We ran ωB97M-V/SMD//B3LYP-D4 on the aqueous reaction H3PO4 + GeCl(OH)2(OGeH3) → P(O)(OH)2(OGeCl(OH)2) + GeH3(OH) (undissociated molecules at 1 mol/L in pure water, no explicit solvent) (remark: checked against only a few measurements) and found that its ΔG of reaction (25 °C) is 8.8 kJ/mol and its reaction electronic energy is 7.9 kJ/mol.